Simulation summary

hexagonal iron monoantimonide (FeSb) (space group P6₃/mmc, no. 194) by PBEsol → DOS within ~0.2 eV of EF 1.056 states/eV per atom, mean Fermi velocity ⟨vF⟩ 2.703 10⁵ m/s, spin polarization ratio near the Fermi energy -50.04 %, maximum local spin moment 1.591 Bohr magnetons
tetragonal Ge3 La1 Rh1 (space group I4mm, no. 107) by optB88-vdW → DOS within ~0.2 eV of EF 0.338 states/eV per atom
TaNb3Ru4, (010) film, about 12 Å thick (on the ordered crystal's own axes), with Ti for the outermost Nb by PBEsol → DOS within ~0.2 eV of EF 1.121 states/eV per atom
monoclinic molybdenum tetraphosphide (MoP₄) (space group C2/c, no. 15), (010) surface, 11.1 Å film by PBEsol → DOS within ~0.2 eV of EF 0.505 states/eV per atom